Calculated properties

- 3C-SiC [F-43m], interstitial Mn, charge +1, no free-carrier scattering, 1e20 defects/cm³: HSE06 (partly with r2SCAN force constants) + T-matrix and Boltzmann transport (remark: the same calculation in r2SCAN missed its lab check on dopants that give free carriers; the defect's scattering is probably a little low) mean phonon-defect scattering rate from the force-constant change alone (2 THz) 0.043 ns⁻¹, mean phonon-defect scattering rate from the force-constant change alone (3 THz) 0.25 ns⁻¹, mean phonon-defect scattering rate from the force-constant change alone (4 THz) 0.93 ns⁻¹, mean phonon-defect scattering rate from the force-constant change alone (6 THz) 6.6 ns⁻¹, mean phonon-defect scattering rate from the force-constant change alone (8 THz) 68 ns⁻¹, mean phonon-defect scattering rate from the force-constant change alone (12 THz) 120 ns⁻¹
- bixbyite indium oxide [Ia-3], Siᵢ, defect charge +4, concentration 1e20 cm⁻³, carrier-phonon scattering not included: HSE06 (partly with r2SCAN force constants) + T-matrix and Boltzmann transport (remark: the same calculation in r2SCAN missed its lab check on dopants that give free carriers; the defect's scattering is probably a little low) mean phonon-defect scattering rate from the force-constant change alone (0.5 THz) 0.37 ns⁻¹, mean phonon-defect scattering rate from the force-constant change alone (1 THz) 7.7 ns⁻¹, mean phonon-defect scattering rate from the force-constant change alone (1.5 THz) 57 ns⁻¹, mean phonon-defect scattering rate from the force-constant change alone (2 THz) 120 ns⁻¹, mean phonon-defect scattering rate from the force-constant change alone (3 THz) 190 ns⁻¹, mean phonon-defect scattering rate from the force-constant change alone (4 THz) 160 ns⁻¹
- zinc-blende gallium antimonide, Co_Ga, defect charge -1, spin moment 3 μ_B, concentration 1·10²⁰ cm⁻³, neglecting scattering by free electrons and holes: PBEsol (partly with r2SCAN force constants) + T-matrix and Boltzmann transport (remark: the same calculation in r2SCAN missed its lab check on dopants that give free carriers; the defect's scattering is probably a little low; leaves out scattering by the defect's spin or reorientation; the host's gap nearly or wholly closes in this functional) mean phonon-defect scattering rate from the force-constant change alone (0.5 THz) 0.048 ns⁻¹, mean phonon-defect scattering rate from the force-constant change alone (1 THz) 1.2 ns⁻¹, mean phonon-defect scattering rate from the force-constant change alone (1.5 THz) 15 ns⁻¹, mean phonon-defect scattering rate from the force-constant change alone (2 THz) 17 ns⁻¹, mean phonon-defect scattering rate from the force-constant change alone (3 THz) 2.2 ns⁻¹
- wurtzite beryllium oxide [P6₃mc], As_O, neutral charge state, 1 unpaired electron, defect concentration 1 × 10²⁰ cm⁻³: PBEsol (partly with r2SCAN force constants) + T-matrix and Boltzmann transport (remark: the same calculation in r2SCAN missed its lab check; leaves out scattering by the defect's spin or reorientation; from a small supercell, whose images affect the defect strongly; rough, as an atom is too loosely held to be harmonic) mean phonon-defect scattering rate from the force-constant change alone (3 THz) 94 ns⁻¹, mean phonon-defect scattering rate from the force-constant change alone (4 THz) 52 ns⁻¹, mean phonon-defect scattering rate from the force-constant change alone (6 THz) 63 ns⁻¹, mean phonon-defect scattering rate from the force-constant change alone (8 THz) 190 ns⁻¹, mean phonon-defect scattering rate from the force-constant change alone (12 THz) 150 ns⁻¹, mean phonon-defect scattering rate from the force-constant change alone (16 THz) 150 ns⁻¹
- monoclinic ZrO2 [P21/c], Al on Zr's site, charge -1, no free-carrier scattering, 1e20 defects/cm³: HSE06 (partly with r2SCAN force constants) + T-matrix and Boltzmann transport (remark: the same calculation in r2SCAN missed its lab check on dopants that give free carriers; the defect's scattering is probably a little low; the host's anharmonic force constants fit less well than usual) mean phonon-defect scattering rate from the force-constant change alone (3 THz) 120 ns⁻¹
- rutile SnO2 [P42/mnm], interstitial Ni, charge +2, 2 unpaired electrons, no free-carrier scattering, 1e20 defects/cm³: HSE06 (partly with r2SCAN force constants) + T-matrix and Boltzmann transport (remark: the same calculation in r2SCAN missed its lab check on dopants that give free carriers; the defect's scattering is probably a little low; leaves out scattering by the defect's spin or reorientation) mean phonon-defect scattering rate from the force-constant change alone (1.5 THz) 1.8 ns⁻¹, mean phonon-defect scattering rate from the force-constant change alone (2 THz) 7.3 ns⁻¹, mean phonon-defect scattering rate from the force-constant change alone (3 THz) 49 ns⁻¹, mean phonon-defect scattering rate from the force-constant change alone (4 THz) 68 ns⁻¹, mean phonon-defect scattering rate from the force-constant change alone (6 THz) 100 ns⁻¹, mean phonon-defect scattering rate from the force-constant change alone (8 THz) 120 ns⁻¹
- B1 magnesium oxide, Re_Mg, defect charge +2, spin moment 3 μ_B, concentration 1·10²⁰ cm⁻³, neglecting scattering by free electrons and holes: PBEsol (partly with r2SCAN force constants) + T-matrix and Boltzmann transport (remark: the same calculation in r2SCAN missed its lab check on dopants that give free carriers; the defect's scattering is probably a little low; leaves out scattering by the defect's spin or reorientation) mean phonon-defect scattering rate from the force-constant change alone (2 THz) 0.056 ns⁻¹, mean phonon-defect scattering rate from the force-constant change alone (3 THz) 0.31 ns⁻¹, mean phonon-defect scattering rate from the force-constant change alone (4 THz) 0.91 ns⁻¹, mean phonon-defect scattering rate from the force-constant change alone (6 THz) 8.2 ns⁻¹, mean phonon-defect scattering rate from the force-constant change alone (8 THz) 58 ns⁻¹, mean phonon-defect scattering rate from the force-constant change alone (12 THz) 190 ns⁻¹
- ZnInGaO4 [R3m], Sb on Ga's site, ordered model, neutral, 1e20 defects/cm³: r2SCAN + T-matrix and Boltzmann transport (remark: this method missed its lab check; the real, disordered material conducts heat much less well; rough, as an atom is too loosely held to be harmonic) mean phonon-defect scattering rate from the force-constant change alone (0.5 THz) 0.55 ns⁻¹, mean phonon-defect scattering rate from the force-constant change alone (1 THz) 220 ns⁻¹, mean phonon-defect scattering rate from the force-constant change alone (1.5 THz) 32 ns⁻¹
- β-Si3N4 [P63/m], interstitial Zn, neutral, 1e20 defects/cm³: HSE06 (partly with r2SCAN force constants) + T-matrix and Boltzmann transport (remark: the same calculation in r2SCAN missed its lab check; this method makes the pure crystal's conductivity far too high; rough, as an atom is too loosely held to be harmonic) mean phonon-defect scattering rate from the force-constant change alone (2 THz) 0.81 ns⁻¹, mean phonon-defect scattering rate from the force-constant change alone (3 THz) 19 ns⁻¹, mean phonon-defect scattering rate from the force-constant change alone (4 THz) 24 ns⁻¹, mean phonon-defect scattering rate from the force-constant change alone (6 THz) 47 ns⁻¹, mean phonon-defect scattering rate from the force-constant change alone (8 THz) 80 ns⁻¹, mean phonon-defect scattering rate from the force-constant change alone (12 THz) 130 ns⁻¹
- germanium-I, Co_Ge, neutral charge state, 1 unpaired electron, defect concentration 1 × 10²⁰ cm⁻³: HSE06 (partly with r2SCAN force constants) + T-matrix and Boltzmann transport (remark: the same calculation in r2SCAN missed its lab check; leaves out scattering by the defect's spin or reorientation; from a small supercell, whose images affect the defect strongly) mean phonon-defect scattering rate from the force-constant change alone (0.5 THz) 0.18 ns⁻¹, mean phonon-defect scattering rate from the force-constant change alone (1 THz) 4.1 ns⁻¹, mean phonon-defect scattering rate from the force-constant change alone (1.5 THz) 65 ns⁻¹, mean phonon-defect scattering rate from the force-constant change alone (2 THz) 66 ns⁻¹, mean phonon-defect scattering rate from the force-constant change alone (3 THz) 61 ns⁻¹, mean phonon-defect scattering rate from the force-constant change alone (4 THz) 32 ns⁻¹
- beta-gallium oxide [C2/m], Sr_Ga, octahedral Ga site, -1 charge state, free-carrier scattering neglected, defect concentration 1×10²⁰ cm⁻³: r2SCAN + T-matrix and Boltzmann transport (remark: this method missed its lab check on dopants that give free carriers; the defect's scattering is probably a little low; the longest shear waves are probably too slow) mean phonon-defect scattering rate from the force-constant change alone (1 THz) 0.69 ns⁻¹
- zinc-blende GeSi [F-43m], Sr_Si, ordered structure, neutral defect, Sr relaxed off-site, resembling an interstitial–vacancy pair, defect concentration 1×10²⁰ cm⁻³: r2SCAN + T-matrix and Boltzmann transport (remark: this method missed its lab check; rough, as its electronic state depends on the k-points; the real, disordered material conducts heat much less well; rough, as an atom is too loosely held to be harmonic; sensitive to a small gap between the defect's levels) mean phonon-defect scattering rate from the force-constant change alone (0.5 THz) 0.11 ns⁻¹, mean phonon-defect scattering rate from the force-constant change alone (1 THz) 93 ns⁻¹, mean phonon-defect scattering rate from the force-constant change alone (1.5 THz) 10 ns⁻¹, mean phonon-defect scattering rate from the force-constant change alone (2 THz) 110 ns⁻¹, mean phonon-defect scattering rate from the force-constant change alone (3 THz) 150 ns⁻¹, mean phonon-defect scattering rate from the force-constant change alone (4 THz) 110 ns⁻¹
- zinc-blende aluminum antimonide, Na_Al, defect charge -2, concentration 1e20 cm⁻³, carrier-phonon scattering not included: r2SCAN + T-matrix and Boltzmann transport (remark: this method missed its lab check on dopants that give free carriers; the defect's scattering is probably a little low) mean phonon-defect scattering rate from the force-constant change alone (0.5 THz) 0.32 ns⁻¹, mean phonon-defect scattering rate from the force-constant change alone (1 THz) 46 ns⁻¹, mean phonon-defect scattering rate from the force-constant change alone (1.5 THz) 79 ns⁻¹, mean phonon-defect scattering rate from the force-constant change alone (2 THz) 90 ns⁻¹, mean phonon-defect scattering rate from the force-constant change alone (3 THz) 68 ns⁻¹
- zinc-blende InAs [F-43m], Au on In's site, neutral, 2 unpaired electrons, 1e20 defects/cm³: PBEsol (partly with r2SCAN force constants) + T-matrix and Boltzmann transport (remark: the same calculation in r2SCAN missed its lab check; leaves out scattering by the defect's spin or reorientation; from a small supercell, whose images affect the defect strongly; the host's gap nearly or wholly closes in this functional) mean phonon-defect scattering rate from the force-constant change alone (0.5 THz) 1.2 ns⁻¹, mean phonon-defect scattering rate from the force-constant change alone (1 THz) 51 ns⁻¹, mean phonon-defect scattering rate from the force-constant change alone (1.5 THz) 62 ns⁻¹, mean phonon-defect scattering rate from the force-constant change alone (2 THz) 42 ns⁻¹
- wurtzite aluminum nitride [P6₃mc], Crᵢ, defect charge +3, spin moment 3 μ_B, concentration 1·10²⁰ cm⁻³, neglecting scattering by free electrons and holes: PBEsol (partly with r2SCAN force constants) + T-matrix and Boltzmann transport (remark: the same calculation in r2SCAN missed its lab check on dopants that give free carriers; the defect's scattering is probably a little low; leaves out scattering by the defect's spin or reorientation) mean phonon-defect scattering rate from the force-constant change alone (2 THz) 0.84 ns⁻¹, mean phonon-defect scattering rate from the force-constant change alone (3 THz) 7.9 ns⁻¹, mean phonon-defect scattering rate from the force-constant change alone (4 THz) 100 ns⁻¹, mean phonon-defect scattering rate from the force-constant change alone (6 THz) 100 ns⁻¹, mean phonon-defect scattering rate from the force-constant change alone (8 THz) 160 ns⁻¹, mean phonon-defect scattering rate from the force-constant change alone (12 THz) 230 ns⁻¹
- zinc telluride (ZnTe) [F-43m], Sb_Te, defect charge -1, concentration 1e20 cm⁻³, carrier-phonon scattering not included: HSE06 (partly with r2SCAN force constants) + T-matrix and Boltzmann transport (remark: the same calculation in r2SCAN missed its lab check on dopants that give free carriers; the defect's scattering is probably a little low; the change in the bonds probably reaches beyond the atoms calculated) mean phonon-defect scattering rate from the force-constant change alone (0.5 THz) 0.0047 ns⁻¹, mean phonon-defect scattering rate from the force-constant change alone (1 THz) 0.28 ns⁻¹, mean phonon-defect scattering rate from the force-constant change alone (1.5 THz) 9.6 ns⁻¹, mean phonon-defect scattering rate from the force-constant change alone (2 THz) 7.3 ns⁻¹